Calculated properties

| Formula | System | Method | Remark | Transition level below conduction band (+1/-1) [eV] |
|---|---|---|---|---|
| amorphous InGaZnO₄ (quenching rate = 3 K/ps) with one O atom replaced by N | mean over sites | DFT-r2SCAN | a learned potential made the glass; not checked against measurements, and a related check on crystals missed; the RPA puts such levels lower in energy | 0.75 |